| Crystal | Case | Theory | Remark | Bader charge of the reacting Si atom at the transition state [e] | Bader charge of the reacting F atom at the transition state [e] |
|---|---|---|---|---|---|
| non-crystalline SiO2 with free OH at an areal density of 1.4 nm⁻² | etch step (*O)3SiF + HF(g) + H2O(g) → (*O)2SiF2 + *OH + H2O(g) (HF breaking the Si-O back bond, with H2O as the proton's relay), at the Si that starts bonded to F at 1.58, O at 1.63, O at 1.63 and O at 1.65 Å, whose 1.65 Å bond breaks, 1.45 nm² cell | r2SCAN+rVV10 | one patch of a glass that a learned potential made; one site of one small amorphous model; other bonds change too; the saddle covers only part of the step; the surface is metastable, as it has a lower form; charges from the smooth valence density | 3.27 | -0.85 |